pristine TiN(100), MoCl5 adsorbed on a full inhibitor layer of 1,2-ethanedithiol (bound by ethanedithiol → C2H5S2* + ½ H2; 3.4 per nm²), surface cell area 1.78 nm²; r2SCAN+rVV10 (remark: not checked against measurements; it binds more strongly between the inhibitors; its electronic state is in doubt; the adsorbed precursor is ionized, so this holds only at about one per cell; the reference layer relaxed to a lower form); molecular adsorption energy (negative if bound) -1.98 eV
amorphous HfO2 with 6.7 OH per nm², dicarbonyl(cyclopentadienyl)cobalt adsorbed, 1.19 nm² cell; optB88-vdW//r2SCAN+rVV10 (remark: not checked against measurements; one patch of a glass that a learned potential made); molecular adsorption energy (negative if bound) -1.04 eV